When Ca2AsI (R-3m) is calculated with PET-OMAD-S (machine-learned potential), the elastic stiffness constant C44 is 17.04 GPa, the Poisson's ratio νH in the Hill approximation is 0.231, the polycrystalline longitudinal elastic wave velocity vl is 3.768 km/s, the polycrystalline transverse sound velocity is 2.228 km/s and the Debye temperature from elastic constants is 237.0 K.

We ran MACE-MPA-0 (machine-learned potential) on Ba2Zn3 (R-3m) and found that its elastic stiffness constant C44 is 13.59 GPa, its Poisson's ratio νH in the Hill approximation is 0.326, its polycrystalline longitudinal elastic wave velocity vl is 2.458 km/s, its polycrystalline transverse sound velocity is 1.248 km/s and its Debye temperature from elastic constants is 128.2 K.

We ran MACE-MPA-0+D3(BJ) (machine-learned potential) on BaCa2SeO6 (R-3) and found that its elastic stiffness constant C44 is 35.64 GPa, its maximum phonon frequency at Γ (simulation cell) is 642.8 1/cm, its formation energy referenced to the R-3 phases of Ba3SeO6 and Ca3SeO6 is 74.69 meV/atom, its Poisson's ratio νH in the Hill approximation is 0.307, its polycrystalline longitudinal elastic wave velocity vl is 5.769 km/s and its polycrystalline transverse sound velocity is 3.042 km/s.

When Al2SiS (I-42d) is calculated with PET-MAD-S 1.6 (machine-learned potential), the elastic stiffness constant C44 is 43.52 GPa, the Poisson's ratio νH in the Hill approximation is 0.294, the polycrystalline longitudinal elastic wave velocity vl is 7.297 km/s, the polycrystalline transverse sound velocity is 3.944 km/s and the Debye temperature from elastic constants is 470.7 K.